Calculations on monoclinic GaAc2LaN3 (P21) with DFT-r2SCAN yield a work function ϕ of the energetically favoured termination of the easiest-to-form crystal face of 1.41 eV.